Lu2OSeF2 (R-3m), +2% biaxial strain in the (11-20) plane by AM05 -> calculated bandgap energy 2.39 eV